First-principles data

compound & space group & system & functional & remark & result \\
\hline
Sr$_{7}$Hf(BO$_{3}$)$_{6}$ & #148 & Be-for-B substitution (BeB), at the chemical potential limit most favorable to the defect & r2SCAN with HSE06 band edges & - & midgap formation energy 0.85 eV \\
CuGa2AsSe2 & I-4m2 & Mg on Ga's site & r2SCAN with HSE06 band edges & - & acceptor ionization energy (0/1-) 0.05 eV; E$_{c}$ − ε(0/1-) 0.83 eV \\
hafnium ruthenium antimonide Hf$_{2}$Ru$_{3}$Sb$_{2}$ & #160 & (01-15) face, outermost layer Ru, subsurface Hf and Ru, from the bulk band edges & DFT-r2SCAN & - & ionization energy 3.9 eV \\
titanium tantalum nitride Ti$_{3}$TaN & #221 & (110) face, outermost layer 2 Ti, subsurface TiTaN & DFT-r2SCAN & - & work function Φ 3.3 eV \\
w-AlN & - & complex of a Si-for-Al substitution and an Al vacancy defect (SiAl–VAl) & DFT-r2SCAN & - & lowest total energy found for defects 4.37 Å apart minus that of the nearest pair in the -2 charge state 0.56 eV \\
Sn(SeO3)2 & P21/c & N on O's site, site 4e at 0.35 0.65 0.58 & r2SCAN with HSE06 band edges & - & zero-phonon line for electron capture in charge state 0 2.72 eV; Franck–Condon shift for electron capture at charge 0 1.10 eV; mean phonon energy of the q → q − 1 electron-capture transition with q = 0 60 meV; lower bound to the Huang-Rhys S factor for electron capture at a centre in charge state 0 18.5; classical barrier for electron capture by multiphonon emission at a center of charge 0 0.60 eV; emission peak energy for radiative electron capture in charge state 0 1.62 eV \\
Gd3CuO6 & P-1 & (1-10) surface, ending in O over O and O, from the bulk band edges & DFT-HSE06 & - & ionization energy 6.8 eV \\
Sb2S3 & P-1 & (010) surface, ending in S over S and Sb & r2SCAN+rVV10 & - & outward displacement of the outermost S atoms relative to the slab centre 0.45 Å \\
m-ZrO$_{2}$ & - & complex of a C-for-O substitution and a Si-for-Zr substitution (CO–SiZr) & DFT-r2SCAN & the host may rearrange around C_O(+4) & association energy (C$_{O}^{••••}$ + Si$_{Zr}^{×}$ -> (C$_{O}$-Si$_{Zr}$)$^{••••}$, energy cost of separating the pair) 2.84 eV \\
(10-1)-oriented double perovskite Sr$_{2}$CaIrO$_{6}$ surface & - & outermost layer O, subsurface O and O, from the bulk band edges & DFT-HSE06 & - & conduction band minimum below the vacuum level 4.6 eV \\
alpha-quartz SiO$_{2}$ & #154 & complex of a C-for-Si substitution and a N-for-O substitution (CSi–NO) & DFT-HSE06 & the host may rearrange around C_Si–N_O(+1) & ε(1+/0) − E$_{v}$ 2.15 eV; donor ionization energy (1+/0) 5.63 eV \\
Pr-Mn-Al compound PrMn$_{4}$Al$_{8}$ & #139 & (101) face, outermost layer half a plane of Al, subsurface PrMn$_{2}$Al$_{2}$ & DFT-r2SCAN & - & work function Φ 3.8 eV \\
barium tin oxide Ba$_{4}$Sn$_{3}$O$_{10}$ & #139 & N-for-O substitution (NO), crystallographic site 4c, frac. coords. [0, 0.5, 0] & r2SCAN with HSE06 band edges & - & 300 K emission peak width (FWHM) for capture of a VBM hole by the -1 charge state 0.56 eV \\
gold aluminum telluride AuAlTe$_{2}$ & #72 & Sb-for-Te substitution (SbTe), at the chemical potential limit most favorable to the defect & r2SCAN+rVV10 with HSE06 band edges & - & midgap formation energy 1.28 eV \\
yttrium silver tin selenide YAgSn$_{2}$Se$_{4}$ & #10 & (001) face, outermost layer half a plane of Sn, subsurface 2 Se & r2SCAN+rVV10 & - & scalar surface stress ½ Tr f (positive if tensile) 0.4 N/m \\
iron telluride Fe$_{2}$Te & #164 & - & r2SCAN+rVV10 & - & total magnetic moment per atom 1.9 Bohr magnetons per atom \\